compound	space group	theory	plasma energy ħω_p [eV]	rms band velocity at the Fermi level [×10⁵ m/s]	figure of merit ρ_0λ [×10⁻¹⁶ Ω m²]	smallest intraband plasma frequency [eV]	maximum plasma energy ħω_p [eV]	best-axis ρλ [×10⁻¹⁶ Ω m²]
tetragonal CaZn6Ge2	No. 123	r²SCAN	5.92	10.5	15.4	5.72	6.30	14.3
hexagonal Mg2NiIn	No. 194	r²SCAN	5.08	7.05	14.1	3.71	5.64	12.0
Sc4Ag3Sn	P4/mmm	r²SCAN	3.05	3.07	17.8	3.00	3.16	17.3
tetragonal Rh2ZrAl	No. 123	r²SCAN	5.53	6.01	10.4	4.99	6.48	7.86